Calculations on rutile TiO2 with 2 Al for Ti and 1 O vacancy in 8 formula units (lowest arrangement found, (001) film clamped to the lattice of RuO2, space group Cm, the ideal rutile cell's axes a ≤ b) with LDA (remark: not checked against measurements) yield a lattice constant a of 4.431 Å, a unit-cell dimension b of 4.431 Å, a unit cell parameter c of 2.962 Å, a V_cell/Z of 29.06 Å³ and a largest cell-angle deviation Δθ_max from 90° of 1.7 °.
With B2GP-PLYP-D3(BJ)//ωB97X-D3(BJ), we obtain for the gas-phase dissociative ionization e⁻ + HtBu-amd → (CH3)2CNHC(CH3)NC(CH3)3 + CH3⁺ + 2 e⁻ (parent molecule: N,N'-di-tert-butylacetamidine) (remark: this method's mean absolute error is over its lab check's limit) a thermochemical reaction threshold ΔE(0 K) of 13.20 eV.
Calculations on a single gas-phase pair of neutral C and La atoms (lowest-lying state found, taken as positive with the positive pole at La) with scalar-relativistic r2SCAN yield a μ(R = 1.6 Å) of 6.23 D.
With r2SCAN on HSE06 geometries, we obtain for V(O)-Ge(Si) in low quartz (SiO2) (charge +1, spin 1/2, about C1 symmetry, nucleus: Si with 4 O at 1.58 to 1.81 Å, part of the defect, 4.37 Å from the atom with the most spin) (remark: this charge is never the stable one; the isotropic part lacks core polarization) an isotropic hyperfine constant a(²⁹Si) of 0.11 MHz and a b(²⁹Si) (A∥ = a + 2b) of -0.26 MHz.
Calculations on perovskite-type BaTiO3 ((001) thin film at a biaxial misfit strain of +1%, Amm2 symmetry, a ≤ b in pseudocubic notation) with PBEsol on r2SCAN+rVV10 geometries (remark: this method missed its lab check) yield an ε_∞,aa of 5.71, an ε_∞ along b of 5.71 and an ε_∞ along c of 6.26.
Calculations on F migration by the interstitial mechanism in OsAl (space group Pm-3m) (under 1 bar each of HF and H2, as if the solution stayed dilute and no compound formed) with r2SCAN+rVV10 + harmonic transition-state theory on rescaled r2SCAN geometries and vibrations (remark: not checked against measurements) yield a log₁₀[Φ/(atoms m⁻¹ s⁻¹)] at 100 °C of -40.2, a log₁₀[Φ/(atoms m⁻¹ s⁻¹)] at 400 °C of -14.3 and a log₁₀[Φ/(atoms m⁻¹ s⁻¹)] at 800 °C of -2.2.
With LAK on r2SCAN geometries, we obtain for a Ga atom (bonded to 4 O at 1.80 to 1.89 Å) (the higher in coupling of 2 such) in amorphous In-Ga-Zn oxide (In:Ga:Zn = 1:3:6) (defect-free, quenched sample 2) (remark: such values missed their lab check; a learned potential made the glass) a ⁷¹Ga quadrupolar coupling constant C_Q of 22.7 MHz.
Calculations on the aqueous oxidation of the Ge-Si bond of GeH(GeH3)2-SiH3 (a cluster model of SiGe) by H2O2 (3 further explicit waters, etchant at 1 mol/L, multistep oxidation) with LC-ωPBE-D3(BJ)/SMD//B3LYP-D4 (remark: this method missed its lab check; ωB97M-V's barriers for Ge and SiGe are far above those from measured etch rates) yield an effective activation Gibbs energy at 25 °C (maximum rise above the lowest preceding minimum, reactants included) of 151.1 kJ/mol and a log₁₀(k_TST/s⁻¹) per bond (25 °C, [etchant] = 1 M) of -13.7.
With r2SCAN+rVV10, we obtain for trichloro(cyclopentadienyl)hafnium adsorbed on amorphous MoO3 with an OH density of 4.1 nm⁻², as a model of native Mo oxide (1.46 nm² of surface per supercell) (remark: one patch of a glass that a learned potential made) a supercell dipole moment change due to adsorption, positive when the positive end points to the vacuum of -0.33 e Å, a ZPVE contribution to the adsorption energy of 0.02 eV and an entropy change upon adsorption within the harmonic approximation, T = 250 °C, p = 1 bar of -198 J/(mol K).
With r2SCAN+rVV10 + harmonic transition-state theory on rescaled r2SCAN geometries and vibrations, we obtain for H migration by the interstitial mechanism in Ni3Al (space group Pm-3m) (no tunneling, under 1 bar of H2, as if the solution stayed dilute and no compound formed) (remark: not checked against measurements; run without spin, though r2SCAN would give the crystal moments; beyond the dilute limit, so only a formal value) a log₁₀[Φ/(atoms m⁻¹ s⁻¹)] at 100 °C of 10.3, a log₁₀[Φ/(atoms m⁻¹ s⁻¹)] at 400 °C of 14.5 and a log₁₀[Φ/(atoms m⁻¹ s⁻¹)] at 800 °C of 16.5.
Calculations on gaseous Ge2H6 (name: digermane) with r2SCAN-D4//ωB97X-D3(BJ) (remark: not checked against measurements; the ion is at best metastable) yield an adiabatic electron affinity EA_ad of -0.09 eV and a vertical electron detachment energy of the anion of 1.24 eV.
With HSE06-D3(BJ)//r2SCAN+rVV10, we obtain for the reaction Co* + 2 Cl* + 2 HBr(g) → Co vacancy + CoBr2(g) + 2 HCl(g) at a top Co atom (originally bonded to 5 Cl) on CoCl2(10-14) (1.49 nm² cell) (remark: r2SCAN+rVV10 missed its lab check on which materials etch) an overall reaction energy per removed atom of 2.73 eV.